* Ni3AgAl4 (space group P4/mmm): SevenNet-l3i5 (machine-learned potential) G_H 28.82 GPa, Young's modulus (Voigt–Reuss–Hill average) 81.05 GPa, C11 179.4 GPa, C12 126.3 GPa, C13 128.6 GPa, C33 172.1 GPa
* Zr4SnC2Sb (space group P-6m2): PET-OMat-S (machine-learned potential) G_H 69.46 GPa, Young's modulus (Voigt–Reuss–Hill average) 176.3 GPa, C11 205.9 GPa, C12 81.96 GPa, C13 89.17 GPa, C33 213.5 GPa
* ordered AgInS0.5Te0.5Se (space group C2): PET-OMat-S (machine-learned potential) G_H 14.41 GPa, Young's modulus (Voigt–Reuss–Hill average) 38.82 GPa, highest Γ-point phonon frequency of the simulation cell 272.4 cm-1, formation energy referenced to the C2 phases of Ag2In2STe3 and Ag2In2SSe3 3.375 meV/atom, VRH Poisson's ratio 0.347, speed of sound (longitudinal, polycrystalline) 3.377 km s⁻¹
* Sc2CoAl4Ge2 (space group I4/mmm): PET-OMat-S (machine-learned potential) G_H 60.24 GPa, Young's modulus (Voigt–Reuss–Hill average) 148.2 GPa, C11 174.5 GPa, C12 46.10 GPa, C13 47.84 GPa, C33 191.2 GPa
* Rh3Zn2Sb (space group P-3m1): PET-OMAD-S (machine-learned potential) G_H 47.02 GPa, Young's modulus (Voigt–Reuss–Hill average) 129.7 GPa, C11 271.6 GPa, C12 142.6 GPa, C13 121.4 GPa, C33 294.0 GPa
* TaGeSb (space group P4/nmm): PET-OMAD-S (machine-learned potential) G_H 78.45 GPa, Young's modulus (Voigt–Reuss–Hill average) 196.4 GPa, C11 183.3 GPa, C12 114.4 GPa, C13 80.88 GPa, C33 273.2 GPa
* BeHgS2 (space group R3m): MACE-MPA-0 (machine-learned potential) G_H 24.32 GPa, Young's modulus (Voigt–Reuss–Hill average) 64.50 GPa, C11 85.16 GPa, C12 39.54 GPa, C13 45.01 GPa, C33 144.3 GPa
* Ce2PtRh5B2 (space group I4/mmm): SevenNet-0 (machine-learned potential) G_H 26.43 GPa, Young's modulus (Voigt–Reuss–Hill average) 75.79 GPa, highest Γ-point phonon frequency of the simulation cell 518.2 cm-1, formation energy referenced to the Pm-3m phases of CeRh3B and CePt3B -28.26 meV/atom, VRH Poisson's ratio 0.434
* TiPtAu7 (space group Imm2): SevenNet-0 (machine-learned potential) (remark: doubtful: it relaxed to a cell whose proportions differ from the given one's by over 8%) G_H 15.84 GPa, Young's modulus (Voigt–Reuss–Hill average) 45.83 GPa, highest Γ-point phonon frequency of the simulation cell 140.6 cm-1, formation energy referenced to the I4/mmm phases of TiPt8 and TiAu8 -1.595 meV/atom, VRH Poisson's ratio 0.447, speed of sound (longitudinal, polycrystalline) 3.104 km s⁻¹
* PdNiSi2 (space group P21/m): SevenNet-0 (machine-learned potential) G_H 35.80 GPa, Young's modulus (Voigt–Reuss–Hill average) 99.76 GPa, highest Γ-point phonon frequency of the simulation cell 349.0 cm-1, VRH Poisson's ratio 0.393, speed of sound (longitudinal, polycrystalline) 5.520 km s⁻¹, S-wave velocity of the polycrystalline material 2.314 km s⁻¹
* Hf3ZrTi2Ge3 (space group Amm2): MACE-MPA-0 (machine-learned potential) G_H 70.72 GPa, Young's modulus (Voigt–Reuss–Hill average) 182.7 GPa, highest Γ-point phonon frequency of the simulation cell 262.6 cm-1, formation energy referenced to the P-62m phases of HfTiGe and HfZrGe 11.68 meV/atom, VRH Poisson's ratio 0.292, speed of sound (longitudinal, polycrystalline) 5.028 km s⁻¹
* Mo2W2Pd7Pt (space group Pmm2): PET-OMat-S (machine-learned potential) G_H 94.84 GPa, Young's modulus (Voigt–Reuss–Hill average) 248.5 GPa, highest Γ-point phonon frequency of the simulation cell 211.9 cm-1, formation energy referenced to the Pmmn phases of MoWPt4 and MoWPd4 -6.288 meV/atom, VRH Poisson's ratio 0.310, speed of sound (longitudinal, polycrystalline) 5.019 km s⁻¹